Calculated properties

Compound, Symmetry, Theory, Refractive index at long wavelengths, Electronic permittivity, Refractive index at 589 nm, Birefringence at long wavelengths, Birefringence at 589 nm, Onset of direct absorption at 1 per μm [eV]
tetragonal BiMg₄RbSb₂, P4/mmm, r2SCAN+rVV10 shifted to the HSE06 gap, 2.98, 8.87, 3.64, 0.049, 0.068, 1.91
Sn2Te3, P-1, r2SCAN+rVV10 shifted to the HSE06 gap, 4.07, 16.6, 4.68, 0.373, 0.925, 0.79